Calculated properties

r2SCAN-D4//PBE0-D3(BJ) run on gas-phase reaction TiF(OMe)3 → TiF(OMe)2 + OMe (remark: not checked against measurements) finished: bond dissociation enthalpy, ΔH_298 = 399.9 kJ/mol